{"formula": "LiSc2Br6", "sg": "C2/c", "xc": "r²SCAN+rVV10", "nearest neighbours (Sc–Br) [Å]": 2.60, "nearest neighbours (Li–Br) [Å]": 2.68}
{"formula": "intermetallic Ag4Al3", "sg": "#8", "xc": "DFT-r2SCAN", "nearest neighbours (Ag–Al) [Å]": 2.73, "nearest neighbours (Ag–Ag) [Å]": 2.78}
{"formula": "intermetallic ScMnPd14", "sg": "#123", "xc": "DFT-r2SCAN", "nearest neighbours (Mn–Pd) [Å]": 2.76, "nearest neighbours (Pd–Pd) [Å]": 2.76, "nearest neighbours (Sc–Pd) [Å]": 2.77}
{"formula": "PbGe3Se4", "sg": "#6", "xc": "r²SCAN+rVV10", "nearest neighbours (Ge–Se) [Å]": 2.50, "nearest neighbours (Pb–Se) [Å]": 2.86}
{"formula": "Ce2P3N7", "sg": "#15", "xc": "DFT-r2SCAN", "nearest neighbours (P–N) [Å]": 1.58, "nearest neighbours (Ce–N) [Å]": 2.42}
{"formula": "Zr3AuAl3Si2", "sg": "P-62m", "xc": "DFT-r2SCAN", "nearest neighbours (Al–Si) [Å]": 2.58, "nearest neighbours (Au–Al) [Å]": 2.62, "nearest neighbours (Zr–Au) [Å]": 2.78}
{"formula": "barium copper ruthenium oxide BaCuRuO5", "sg": "#2", "xc": "DFT-r2SCAN", "nearest neighbours (Cu–O) [Å]": 1.84, "nearest neighbours (Ru–O) [Å]": 1.86, "nearest neighbours (Ba–O) [Å]": 2.66}
{"formula": "intermetallic YPt3Cu2", "sg": "#191", "xc": "DFT-r2SCAN", "nearest neighbours (Pt–Cu) [Å]": 2.55, "nearest neighbours (Y–Cu) [Å]": 3.09}
{"formula": "MnFr2Po2", "sg": "#72", "xc": "r²SCAN+rVV10", "nearest neighbours (Mn–Po) [Å]": 2.84, "nearest neighbours (Fr–Po) [Å]": 3.93}
{"formula": "barium magnesium indium phosphide Ba2MgIn2P4", "sg": "#12", "xc": "r²SCAN+rVV10", "nearest neighbours (In–P) [Å]": 2.50, "nearest neighbours (Mg–P) [Å]": 2.73, "nearest neighbours (Ba–P) [Å]": 3.31}
{"formula": "double perovskite ReSr2LiO6", "sg": "#225", "xc": "DFT-r2SCAN", "nearest neighbours (Re–O) [Å]": 1.87, "nearest neighbours (Li–O) [Å]": 2.05, "nearest neighbours (Sr–O) [Å]": 2.78}
{"formula": "intermetallic Sr2Ir3InSn4", "sg": "#115", "xc": "DFT-r2SCAN", "nearest neighbours (Ir–Sn) [Å]": 2.62, "nearest neighbours (In–Sn) [Å]": 2.82, "nearest neighbours (Sr–Sn) [Å]": 3.45}